When a Si atom (bonded to 3 O and C) of intact adsorbed (3-aminopropyl)triethoxysilane on (2×2)-O/Ru(0001) (0.25 ML, hcp hollow) (coverage 0.57 per nm²) is calculated with PBEsol ΔSCF on r²SCAN+rVV10 geometries (remark: its lab check passed, but had no case like this), the Si 2p3/2 BE (vs. EF, one-point calibration to experiment) is 102.20 eV.
When a Si atom (in C3H9Si; bonded to 3 C, and to F of the surface) of reacted SiMe3Cl (split into C3H9FSi (with F from the slab, with no bond to the surface) and Cl (on Ga)) on GaN(10-10), with one F on each top Ga and one H on each top N (coverage 1.01 per nm²) is calculated with r²SCAN ΔSCF on r²SCAN+rVV10 geometries (remark: its lab check passed, but had no case like this; other products may be lower), the Si 2p3/2 binding energy (referenced to the vacuum level of the adsorbate-free surface, calibrated to one measured line) is 107.00 eV.
We ran RPBE ΔSCF on r²SCAN+rVV10 geometries on a surface Si atom (bonded to 3 Co and Si, and to Br and Ti of the adsorbate; level with the adsorbate-free surface's top heavy atom) beside reacted TiBr4 (split into Br3Ti (on Co and Si) and Br (on Co and Si)) on adsorbate-free CoSi2(111) cut to expose an intact Si-Co-Si sandwich layer (coverage 0.91 per nm²) (remark: its lab check passed, but had no case like this; other products may be lower) and found that its Si 2p3/2 BE (vs. EF, one-point calibration to experiment) is 99.58 eV and its Si 2p3/2 relative binding energy (substrate line set to zero) is 0.08 eV.
We ran r²SCAN ΔSCF on r²SCAN+rVV10 geometries on a surface Si atom (bonded to Si and 2 Ge, and to Si of the adsorbate; level with the adsorbate-free surface's top heavy atom) beside the adsorbed product of the step Si-H* + SiH3(NiPr2) → Si-SiH3* + HNiPr2 on H-terminated Si0.5Ge0.5(100)-(2×1) (one H per dimer atom) (coverage 0.82 per nm²) (remark: its lab check passed, but had no case like this; one random arrangement of the alloy; the product may have lower forms) and found that its Si 2p3/2 binding energy (referenced to the vacuum level of the adsorbate-free surface, calibrated to one measured line) is 103.96 eV, its Si 2p3/2 relative binding energy (substrate line set to zero) is 0.01 eV, its initial-state contribution to the substrate-referenced silicon 2p3/2 binding-energy shift is -0.10 eV and its final-state component of the Si 2p3/2 CLS (referenced to the substrate line) is 0.11 eV.